Calculated properties

compound & symmetry & case & method & lowest q = 0 optical phonon frequency ν$_{opt}$ (minus sign if imaginary) [1/cm] \\
\hline
Cu2InAlSe4 & I-4 & +1.5% biaxial strain in the (001) plane, other dimensions held & PBEsol & 60.32 \\